DFT results

With HSE06 on r²SCAN geometries, we obtain for a hydroxyl's O at interstitial H (charge -1; with two electrons trapped on metals) in low-density a-InGaZnO₄ model with ρ = 4.75 g·cm⁻³ (remark: such values missed their lab check; a learned potential made the glass; some sites may ionize in a larger cell; some sites include a lasting rearrangement of the glass; most sites are probably less stable than at charge +1) a size of the quadrupole coupling C_Q of ¹⁷O (mean over the 5 sites where it's bonded to 1 In, 1 Ga and 1 Zn) of 6.45 MHz, a mean absolute ¹⁷O NQCC (C_Q) for the 6 sites with a first coordination shell of 1 In and 1 Zn of 6.24 MHz and a mean absolute ¹⁷O NQCC (C_Q) for the 3 sites with a first coordination shell of 1 In and 2 Zn of 6.33 MHz.